DFT results

Q: What does PBE give for Pt3NiSi4 [Pmc21] (+1.5% biaxial strain in the (001) plane)?
A: The unit-cell edge length a is 3.611 angstrom, the unit cell dimension b is 12.07 angstrom, the unit-cell parameter c is 5.442 angstrom, the crystal density is 10.59 g cm⁻³, the average nearest-neighbor distance is 2.401 angstrom and the shortest bond length from Ni to its first coordination sphere is 2.377 angstrom.

Q: What does PBE+U give for Ni8Fe2GdTm [Pmm2, no. 25]?
A: The unit-cell edge length a is 3.926 angstrom, the unit cell dimension b is 4.935 angstrom and the unit-cell parameter c is 8.540 angstrom.

Q: What does PBE give for Ta3W2Ru5 [P2/m] (at 8 GPa)?
A: The unit-cell edge length a is 6.899 angstrom, the unit cell dimension b is 2.970 angstrom, the unit-cell parameter c is 7.479 angstrom, the crystal density is 15.49 g cm⁻³, the average nearest-neighbor distance is 2.618 angstrom and the shortest bond length from W to its first coordination sphere is 2.615 angstrom.

Q: What does LDA give for Ti6C5N [C2/m]?
A: The unit-cell edge length a is 5.199 angstrom, the unit cell dimension b is 9.008 angstrom, the unit-cell parameter c is 5.199 angstrom, the crystal density is 5.227 g cm⁻³, the average nearest-neighbor distance is 2.119 angstrom and the conventional unit cell angle β is 109.5 deg.